First-principles data

Within r²SCAN, orthorhombic Mn4CuZnN2 (manganese copper zinc nitride) (Amm2) is found to have a net magnetization of 0.00 μB per atom.

Within r²SCAN+U, trigonal Li3MoCl6 (lithium molybdenum chloride) (P-31c) is found to have a net magnetization of 0.30 μB per atom.

Within r²SCAN, tetragonal Hf-Ta-Fe compound Hf3TaFe4 (P4/mmm) is found to have a net magnetization of 0.00 μB per atom.

Within r²SCAN, tetragonal V-Ni-Zn compound VNi14Zn (P4/mmm) is found to have a net magnetization of 0.44 μB per atom.

Within r²SCAN+U, monoclinic CaUSi2O7 (C2) is found to have a net magnetization of 0.18 μB per atom.

Within r²SCAN, Ca6Sn2ON (Fm-3m) is found to have a net magnetization of 0.00 μB per atom.

Within r²SCAN+rVV10, Sr3GdSb3 (Cc) is found to have a net magnetization of 0.00 μB per atom.

rhombohedral Gd2AuAl6Si4 (gadolinium gold aluminum silicide) (R-3m) was studied in r²SCAN, where its net magnetization equals 1.10 μB per atom.

monoclinic Sr3YCo2O8 (strontium yttrium cobalt oxide) (Pm) was studied in r²SCAN+U, where its net magnetization equals 0.21 μB per atom.

triclinic Ti5VS10 (titanium vanadium sulfide) (P-1) was studied in r²SCAN, where its net magnetization equals 0.00 μB per atom.

orthorhombic U2CoC2H (Immm) was studied in r²SCAN, where its net magnetization equals 0.40 μB per atom.

Within r²SCAN, monoclinic Fe6NiGe (iron nickel germanide) (C2/m) is found to have a net magnetization of 2.14 μB per atom.